First-principles data

Formula  Symmetry  System  Theory  Remark  Result
ordered Hf0.25Zr0.75  P6_3/mmc  point defect Ta_Hf, 1 in 6  PET-OMat-S (machine-learned potential)  -  energy of substitution 0.65 eV
ordered Hf0.2Zr0.8N  I4/m  neutral point defect N_i, 30-atom cell  rev-vdW-DF2  -  density of states within about 0.4 eV of the Fermi energy 0.274 states/eV per atom
In2TeSe  Pmn21  sheet, 1 layer  rev-vdW-DF2  -  reciprocal of the direction-averaged inverse hole effective mass 3.445 m_e
Ga4AsPSb2  Pm  point defect S_P, 1 in 4  GGA-PBE  -  computed electronic gap between occupied and empty levels 0.000 eV
ScAuSSe  P3m1  -  PET-MAD-S 1.6+D3(BJ) (machine-learned potential)  -  formation energy per atom -1.08 eV/atom
SnGe6Si  P3m1  -  GGA-PBEsol  -  unit-cell edge length a 4.067 Å; length of lattice vector c 13.36 Å
In2GaAs2Sb  P3m1  Sn substituting for In (next to 4 As), 12.5% Sn  GGA-PBEsol  -  density of states within about 0.4 eV of the Fermi energy 0.144 states/eV per atom
ordered Mo0.5W0.5S2  P-6m2  neutral point defect Mo_i, under -1% of biaxial strain in the (0001) plane, 24-atom cell  r²SCAN  doubtful  cell spin magnetic moment 0.472 μ_B; largest atomic spin magnetic moment 0.313 μ_B
OsRuB4  Pmm2  (110) surface, 12.2 Å film  GGA-PBEsol  -  electron work function 5.47 eV
CdMg2As2  P-4m2  point defect Ag_Mg, 25% Ag  GGA-PBE  -  length of lattice vector c 7.248 Å; average distance from the dopant site to its 11 nearest neighbors 3.107 Å; change in average atomic volume -0.737 %
ordered InP0.5As0.5  P3m1  point defect Ge_P, 25% Ge  WC  -  computed electronic gap between occupied and empty levels 0.000 eV
ordered Al0.75Ga0.25As  P-43m  -  GFN1-xTB (tight binding)  -  maximum phonon frequency at Γ (simulation cell) 340.0 cm-1